Compound & System & Functional & Remark & Electronic reaction energy [eV] & Reaction free energy with each gas at 1 bar (200 °C) [eV] & Reaction free energy with each gas at 1 bar (300 °C) [eV] & Reaction free energy with each gas at 1 bar (400 °C) [eV] \\
\hline
reaction Ru(EtCp)2(g) + [Al(CH3)2Cl]2(g) → RuAl(s) + Al(CH3)Cl2(g) + 2.12 cyclo[C(CHCH3)CHCHCHCH](g) + 7/10 H2(g) + 2.16 CH4(g) & - & rev-vdW-DF2 & this method missed its lab check, putting depositions too far uphill & 1.63 & -1.43 & -2.00 & -2.57 \\
reaction Co(EtCp)2(g) + SiHCl3(g) → CoSi(s) + 2 cyclo[C(CHCH3)CHCHCHCH](g) + 3 HCl(g) & - & RPBE//rev-vdW-DF2 & this method missed its lab check, putting depositions too far uphill & 2.54 & 0.13 & -0.31 & -0.75 \\
overall reaction MoF$_5$(g) + (5/6) B$_2$H$_6$(g) → Mo(s) + (5/3) BF$_3$(g) + (5/2) H$_2$(g) & - & r²SCAN+rVV10//rev-vdW-DF2 & this method missed its lab check, putting depositions too far uphill & -4.51 & -5.86 & -6.10 & -6.33 \\
reaction ScCp2Cl(g) + 2 [AlCl3]2(g) + 7 H2(g) → Al3Sc(s) + AlCl(g) + 2 CpH(g) + 12 HCl(g) & - & optB88-vdW//rev-vdW-DF2 & this method missed its lab check, putting depositions too far uphill & 18.46 & 14.72 & 13.94 & 13.18 \\
reaction Rh(EtCp)(CO)2(g) + 2 N2O(g) → Rh(s) + cyclo[C(CHCH3)CHCHCHCH](g) + 2 CO2(g) + 1/2 H2(g) + 2 N2(g) & - & optB88-vdW//rev-vdW-DF2 & this method missed its lab check, putting depositions too far uphill & -4.58 & -6.41 & -6.74 & -7.08 \\
reaction HCOOH(g) → 3/4 CO2(g) + 1/4 CH4(g) + 1/2 H2O(g) & - & optB88-vdW//rev-vdW-DF2 & not checked against measurements & -0.50 & -0.80 & -0.86 & -0.92 \\
reaction MoO2Br2(g) + 5 SiH3N(CH3)2(g) → MoSi2(s) + 5 CH3NCH2(g) + SiBr2(g) + 2 SiO(g) + 10 H2(g) & - & rev-vdW-DF2 & this method missed its lab check, putting depositions too far uphill & 8.64 & 0.14 & -1.36 & -2.88 \\
reaction 1/2 [RuCl4]2(g) → Ru(s) + 2 Cl2(g) & - & optB88-vdW//rev-vdW-DF2 & this method missed its lab check, putting depositions too far uphill & 2.26 & 1.32 & 1.14 & 0.96 \\
the reaction 3 MoCl4(g) + SiCl4(g) + 8 H2(g) → Mo3Si(s) + 16 HCl(g) & - & optB88-vdW//rev-vdW-DF2 & this method missed its lab check, putting depositions too far uphill & 4.46 & 1.98 & 1.44 & 0.92 \\
the reaction Ti(CH3CH(CH3)O)4(g) + Si2H6(g) → TiSi2(s) + 4 CH3C(CH3)O(g) + 5 H2(g) & - & rev-vdW-DF2 & this method missed its lab check, putting depositions too far uphill & 5.04 & -0.41 & -1.37 & -2.34 \\
reaction IrF6(g) + 2 NH3(g) → Ir(s) + N2(g) + 6 HF(g) & - & rev-vdW-DF2 & this method missed its lab check, putting depositions too far uphill & -4.30 & -7.21 & -7.77 & -8.32 \\
reaction 2 Ru(Me-amd)2(CO)2(g) + 3 SiH2I2(g) → Ru2Si3(s) + 4 CH3NCCH2(g) + 4 HCN(g) + 4 CO(g) + 9 H2(g) + 3 I2(g) & Me-amd: N,N'-dimethylacetamidinate & RPBE//rev-vdW-DF2 & this method missed its lab check, putting depositions too far uphill & 15.59 & 0.85 & -1.74 & -4.33 \\
TaBr$_5$(g) + 5 Al(CH$_3$)$_3$(g) → Ta(s) + 5 Al(CH$_3$)$_2$Br(g) + 5 CH$_3$(g) & - & optB88-vdW//rev-vdW-DF2 & this method missed its lab check, putting depositions too far uphill & 6.94 & 3.69 & 3.10 & 2.51 \\
the reaction TaF5(g) + H2(g) + NH3(g) → TaN(s) + 5 HF(g) & - & RPBE//rev-vdW-DF2 & this method missed its lab check, putting depositions too far uphill & 4.09 & 2.96 & 2.72 & 2.48 \\
reaction Ir(C2H4)2Cp(g) + 2 Al(CH3)3(g) → IrAl(s) + AlCp(g) + 7/2 C2H4(g) + 3 CH4(g) & - & optB88-vdW//rev-vdW-DF2 & this method missed its lab check, putting depositions too far uphill & -1.60 & -4.13 & -4.63 & -5.12 \\
reaction Ti(CH3CH(CH3)O)4(g) + 1/2 [AlI3]2(g) + 7/2 H2(g) → TiAl(s) + 4 CH3CH(CH3)OH(g) + 3 HI(g) & - & optB88-vdW//rev-vdW-DF2 & this method missed its lab check, putting depositions too far uphill & 7.32 & 5.81 & 5.46 & 5.12 \\
reaction RuH2(PF3)4(g) + 18 AlH3(N(CH3)3)(g) → RuAl6(s) + 12 AlH2F(g) + 18 N(CH3)3(g) + 10 H2(g) + 4 PH3(g) & - & RPBE//rev-vdW-DF2 & this method missed its lab check, putting depositions too far uphill & -5.21 & -24.00 & -27.56 & -31.12 \\
TaF$_5$(g) + 13/2 SiH$_2$I$_2$(g) → TaSi$_2$(s) + 5/4 SiF$_4$(g) + 13/4 SiI$_4$(g) + 13/2 H$_2$(g) & - & rev-vdW-DF2 & this method missed its lab check, putting depositions too far uphill & -2.89 & -4.02 & -4.21 & -4.43 \\
reaction Mo3Si(s) + MoO2Cl2(g) → MoCl2(s) + SiO2(s) + 3 Mo(s) & - & rev-vdW-DF2 & this method missed its lab check, putting depositions too far uphill & -3.62 & -2.40 & -2.17 & -1.94 \\
reaction Rh(C2H4)2Cp(g) + SiHCl3(g) + 3/2 H2(g) → RhSi(s) + CpH(g) + 2 C2H4(g) + 3 HCl(g) & - & rev-vdW-DF2 & this method missed its lab check, putting depositions too far uphill & 0.94 & -0.95 & -1.33 & -1.70 \\
reaction 2 Ir(CH2CHCH2)(CO)3(g) + 9 AlH(CH3)2(g) → Ir2Al9(s) + 12 C2H2(g) + 6 CO(g) + 49/2 H2(g) & - & r²SCAN+rVV10//rev-vdW-DF2 & this method missed its lab check, putting depositions too far uphill & 32.08 & 10.82 & 7.25 & 3.65 \\
reaction 2 RuAl(s) + Ru(chd)(CO)3(g) → Al2O3(s) + 3 Ru(s) + 7 C(s) + 2 CH4(g) & chd: 1,3-cyclohexadiene & r²SCAN+rVV10//rev-vdW-DF2 & this method missed its lab check, putting depositions too far uphill & -12.07 & -11.90 & -11.85 & -11.79 \\
reaction 8/7 MoSi2(s) + MoCl4(g) → 3/7 Mo5Si3(s) + SiCl4(g) & - & r²SCAN+rVV10//rev-vdW-DF2 & this method missed its lab check, putting depositions too far uphill & -2.03 & -1.86 & -1.82 & -1.79 \\
the reaction NiCp(NO)(g) + 2 SiH4(g) → NiSi2(s) + 2 C2H2(g) + CO(g) + 3 H2(g) + NH3(g) & - & RPBE//rev-vdW-DF2 & this method missed its lab check, putting depositions too far uphill & 1.24 & -1.57 & -2.12 & -2.69 \\
reaction 1/5 Mo3Si(s) + MoBr4(g) → 8/5 MoBr2(s) + 1/5 SiBr4(g) & - & RPBE//rev-vdW-DF2 & this method missed its lab check, putting depositions too far uphill & -0.94 & 0.06 & 0.26 & 0.45 \\
reaction Co(CO)3(NO)(g) + 2 SiH3N(CH3)2(g) → CoSi2(s) + CH3NCH2(g) + HCN(g) + 4 CO(g) + 6 H2(g) + 1/2 N2(g) & - & r²SCAN+rVV10//rev-vdW-DF2 & this method missed its lab check, putting depositions too far uphill & 4.97 & -1.94 & -3.14 & -4.35 \\
the reaction WO2Cl2(g) + 2 SiCl4(g) + 7 H2(g) → WSi2(s) + 10 HCl(g) + 2 H2O(g) & - & optB88-vdW//rev-vdW-DF2 & this method missed its lab check, putting depositions too far uphill & 6.73 & 5.41 & 5.06 & 4.71 \\
reaction 20/3 Al3Sc(s) + Sc(acac)3(g) → 5 Al4C3(s) + 2 Sc2O3(s) + 11/3 ScH2(s) + 41/6 H2(g) & acac: acetylacetonate & RPBE//rev-vdW-DF2 & this method missed its lab check, putting depositions too far uphill & -10.64 & -14.64 & -14.93 & -15.25 \\
the reaction 7 AlH3(N(CH3)3)(g) + Ti(CH3)Cl3(g) → Al3Ti(s) + AlH2(CH3)(g) + 3 AlH2Cl(g) + 7 N(CH3)3(g) + 13/2 H2(g) & - & rev-vdW-DF2 & this method missed its lab check, putting depositions too far uphill & 2.49 & -3.99 & -5.21 & -6.44 \\
reaction NbCl$_5$(g) + 13/12 Si$_3$H$_8$(g) → NbSi$_2$(s) + 5/4 SiCl$_4$(g) + 13/3 H$_2$(g) & - & RPBE//rev-vdW-DF2 & this method missed its lab check, putting depositions too far uphill & -1.96 & -3.57 & -3.87 & -4.17 \\
reaction Ni(CH2CHCH2)Cp(g) + SiH3CH3(g) → NiSi(s) + 9/5 CpH(g) + 13/5 H2(g) & - & rev-vdW-DF2 & this method missed its lab check, putting depositions too far uphill & -0.46 & -1.99 & -2.25 & -2.52 \\